Calculated properties

Q: What does r2SCAN with a full core hole give for an O atom (of a hydroxyl; neighbours Zn at 1.96 Å (which has 4 O), In at 2.17 Å (6 O); H at 0.983 Å; 0.98 Å from the defect) at interstitial H (charge +1; as a hydroxyl; nearest metals Zn at 2.3 Å, Ga at 2.4 Å, In at 2.5 Å, In at 2.8 Å and Zn at 3.0 Å) in InGaZnO4 quenched into the amorphous state at 3 K ps⁻¹ (convolved with a 1 eV broadening function, energies calibrated on the observed peak of ZnO) (remark: not checked against measurements; a learned potential made the glass; includes a lasting rearrangement of the glass)?
A: The O K-edge XANES peak height (absolute cross section, peak 1 of 2) is 1.05 Mb and the O K-edge XAS intensity at the top of peak 2 of 2 (as a cross section) is 1.66 Mb.